Simulation summary

Mg2Sn(CN2)N2 (P-3m1, #164) | DFT-r2SCAN | high-frequency dielectric constant 4.75 | wavenumber of the lowest optical phonon at the Γ point 112 cm^-1 | frequency of the highest optical mode at the Γ point (LO–TO splitting included) 2298 cm^-1
Bi10Ti12O39 (P3, #143) | r2SCANh | V/N 13.3 Å3/atom
HfZrOs2 (P4/mmm) | the Boltzmann equation for a metal (on r2SCAN's electron-phonon coupling, with PBEsol's spin-orbit correction) | r2SCAN electron mean free path at room temperature, including any spin-orbit correction 60.8 nm | intrinsic (phonon-limited) resistivity ρ_e-ph at room temperature (r²SCAN plus SOC correction, if any) 5.26 μΩ cm | r2SCAN square-wire resistivity ρ (w = 8 nm, T = 300 K, any SOC correction included) 35.2 μΩ cm | Drude relaxation time at room temperature (r2SCAN, with any spin-orbit correction) 60.6 fs | ρ_max/ρ_min over directions (r2SCAN, SOC-corrected where applicable) 1.04 | phonon-limited resistivity at room temperature along the most conductive direction (r2SCAN, with any spin-orbit correction) 5.20 μΩ cm
CuRhO2 (P63/mmc), temperature: 300 | r2SCAN+U | largest principal value of the r2SCAN+U BTE lattice thermal conductivity tensor at room temperature 81.60 W/m·K | κ_l,avg (300 K, isotopically pure, BTE, r²SCAN+U) 83.91 W/m·K | four-phonon scattering fraction for heat-carrying modes at room temperature from the Boltzmann transport equation with r2SCAN+U 14.2 % | Λ_50 (r2SCAN+U phonon BTE, 300 K) 103.9 nm | κ_L along a at room temperature (BTE, r2SCAN+U) 81.60 W/m·K | lattice thermal conductivity along the b axis at room temperature (BTE, r2SCAN+U) 81.60 W/m·K
V2RuSi (Pma2) | DFT-r2SCAN | shear modulus μ 134 GPa | elastic modulus (E) 341 GPa
Ag5Zn4Al (R-3m) | r2SCAN, from the Fermi surface | directionally averaged Drude plasma energy 8.82 eV
CaDy16HfSe8S19 (Cm), gap: G0W0, wavelength: 589, thickness: 500 | DFT-r2SCAN (remark: 4f levels left out) | calculated Kane parameter E_p for the transition across the lowest direct bandgap 0.00 eV
Dy6MgSc2HfS14 (P2/m, #10) | r2SCAN+rVV10 (remark: 4f moments left out) | magnetic moment 0.00 Bohr magnetons per atom
Mg8CuAg7Sb8 (C2) | r2SCAN+rVV10 | density 6.32 g/cm³ | ΔE vs. competing phases 25 meV atom⁻¹ | cohesive energy (E_coh) 2.89 eV atom⁻¹
β-indium(III) selenide, carriers: both | DFT-HSE06 | effective mass m* of electrons along the axis of smallest mass from the HSE06 hybrid functional 0.16 m₀ | HSE06 electron effective mass along the heaviest direction 0.23 m₀ | assured conduction-band density of states effective mass at the HSE06 level 0.45 m₀ | HSE06 Fermi surface complexity factor for electrons 3.3 | assured electron complexity factor (HSE06) 3.3 | smallest HSE06-calculated vertical energy difference between the electron band and the next band near the CB edge 2.96 eV
CrVO3 (R3c, #161) | r2SCAN+U | bulk elastic modulus 229 GPa
CaAlTiN3 (P21), (001) surface | DFT-r2SCAN | VBM depth below vacuum 4.14 eV